Task: estimate the a search for hops corrected in HSE06 (with a learned potential, which alone relaxed some or all structures) result for MgZrN₂ in R-3m (ion: Cu, by: interstitial, directions: 1).
Answer: Em (Cu_i, lowest-barrier path, HSE06) 0.223 eV